With CAM-B3LYP, we obtain for Al2SeSBrCl [Pm] (2 + 2 superlattice) (remark: doubtful: the k-mesh, or the interpolation on it, may be too coarse) a calculated energy gap of 6.82 eV.

Calculations on monoclinic Ni2BC [C2/m, monoclinic] (2/2 SL) with r²SCAN yield a calculated energy gap of 0.00 eV.

Calculations on Ac2H2ClFI2 [R3m] (1 + 1 superlattice) with HSE03 yield a calculated energy gap of 3.55 eV.

Calculations on rhombohedral Y5B [R-3m, rhombohedral] with vdW-DF-C09 yield a calculated energy gap of 0.00 eV.

With HSEsol, we obtain for tetragonal AuAlZn [P4/nmm, tetragonal] (1/1 SL) a calculated energy gap of 0.00 eV.

Calculations on tetragonal CaLaTeSe [P4mm, tetragonal] (2/2 SL) with HSE06 yield a calculated energy gap of 0.00 eV.

Calculations on tetragonal Ti4CrMoCo2 [P4/mmm, tetragonal] (1/1 SL) with LDA yield a calculated energy gap of 0.00 eV.

Calculations on trigonal NaCuMnTe2 [P3m1, trigonal] with BEEF-vdW yield a calculated energy gap of 0.39 eV.